First-principles data

Ba2Bi2O2Te3 (space group C2/m); r2SCAN+rVV10; density: 6.82 g/cm³; energy above competing phases: -67 meV/atom; cohesive energy: 4.11 eV/atom
potassium aluminum telluride KAlTe2 (space group I4/mcm); r²SCAN; density: 4.07 g/cm³; energy above competing phases: -68 meV/atom; cohesive energy: 3.21 eV/atom
Cu-Zn compound Cu3Zn (space group P-6m2); r²SCAN; volume: 11.9 Å³ per atom
BaAl2Sb2O7 (space group R32); r²SCAN; bulk modulus: 61 GPa